compound	symmetry	case	method	substitution energy [eV]
In2 Mg1 N4 Ti1	P-6m2	Cd on the In site, substituted fraction x = 1/8	MACE-MPA-0 (machine-learned potential)	1.08